Simulation summary

Compound, Case, Theory, Remark, Highest harmonic wavenumber of H [cm-1], Bader charge of H [e]
H-occupied O vacancy in amorphous In-Zn oxide with In:Zn = 2:1, "charge +1, with H bonded to In at 1.84 Å, In at 2.17 Å, and 2.44 Å from the nearest O", r2SCAN, a learned potential made the glass; this method's wavenumbers just missed their lab check, 1409, -0.46
an O vacancy holding one H in amorphous In-Sn oxide (In:Sn = 9:1), "charge +1, with H bonded to Sn at 1.81 Å, In at 2.25 Å, and 2.54 Å from the nearest O", r2SCAN, a learned potential made the glass; this method's wavenumbers just missed their lab check, 1485, -0.44
H-occupied O vacancy in amorphous Ga-Zn oxide with Ga:Zn = 5:1, "charge +1, with H bonded to Ga at 1.74 Å, Ga at 1.78 Å, and 2.43 Å from the nearest O", r2SCAN, a learned potential made the glass; this method's wavenumbers just missed their lab check, 1474, -0.49
V_O containing one H in amorphous In_2Ga_1Zn_3O_x, "charge -1, with H bonded to Zn at 1.65 Å, Zn at 1.68 Å, and 2.50 Å from the nearest O", r2SCAN, a learned potential made the glass; this method's wavenumbers just missed their lab check, 1462, -0.45
"interstitial H in loosely packed, low-density amorphous InGaZnO4 (5.24 g/cm³)", "charge -1, with H bonded to Zn at 1.68 Å, Zn at 1.82 Å, and 2.65 Å from the nearest O", r2SCAN, a learned potential made the glass; this method's wavenumbers just missed their lab check, 1425, -0.44
interstitial hydrogen in amorphous indium gallium oxide (In:Ga = 1:5), "charge -1, with H bonded to Ga at 1.65 Å, Ga at 1.72 Å, and 2.43 Å from the nearest O", r2SCAN, a learned potential made the glass; this method's wavenumbers just missed their lab check, 1831, -0.49
H_i in a-In-Ga-Zn-O (In:Ga:Zn = 2:3:1), "charge -1, with H bonded to Ga at 1.62 Å, Zn at 1.68 Å, and 2.34 Å from the nearest O", r2SCAN, a learned potential made the glass; this method's wavenumbers just missed their lab check, 1874, -0.43
interstitial hydrogen in amorphous indium gallium oxide (In:Ga = 2:1), "charge -1, with H bonded to In at 1.84 Å, In at 1.98 Å, and 2.40 Å from the nearest O", r2SCAN, a learned potential made the glass; this method's wavenumbers just missed their lab check, 1440, -0.43